DFT results

With HSE06 hybrid DFT, we obtain for Hf2Ti9SbO24 (space group P2) a theoretical band gap of 1.8 eV.